BaNiS2 in Cmcm
functional: DFT-r2SCAN
convex hull distance ΔE_hull: 23 meV per atom
E_coh: 4.58 eV/atom
density ρ: 4.50 g/cm3
lab value: BaNiS2 (tetragonal, P4/nmm): density 4.94 g/cm³ (single crystal, directly measured density)

Ag4HfF10 in I4/m
functional: DFT-r2SCAN
Curie point temperature: 59 K
molecular-field ordering temperature: 189 K
Weiss constant θ: 189 K
bandwidth of spin-wave excitations: 351 meV

Cs5SbSe4Br2 in Amm2
functional: r²SCAN+rVV10
mean Bader basin volume V_Bader of Cs: 40.0 Å^3
mean Bader basin volume V_Bader of Sb: 22.5 Å^3
mean Bader basin volume V_Bader of Se: 44.4 Å^3
mean Bader basin volume V_Bader of Br: 45.6 Å^3

RbHg2InCl8 in P-1
functional: r²SCAN+rVV10
convex hull distance ΔE_hull: 58 meV per atom
E_coh: 2.55 eV/atom
density ρ: 4.33 g/cm3
ΔE_f with SOC: -1.258 eV/atom